{"compound": "Mg3Y3CuGe2", "space_group": "P-62m", "system": "(10-10) surface, 18.6 Å film", "method": "r2SCAN+D3(BJ)", "workfunction [eV]": 3.0}
{"compound": "BaCoNiP2", "system": "slab model of the (100) surface, ≈8 Å thick, Ba → Sr substitution at the outermost Ba sites", "method": "DFT-r2SCAN", "workfunction [eV]": 3.9}
{"compound": "TiNiAl2", "space_group": "P4/mmm", "system": "(110) surface, 10.0 Å film", "method": "DFT-HSE06", "workfunction [eV]": 4.5}
{"compound": "Co2PdAl3", "space_group": "P4/mmm", "system": "(1 1 0) surface, d_slab = 7.9 Å", "method": "r2SCAN+rVV10", "workfunction [eV]": 5.0}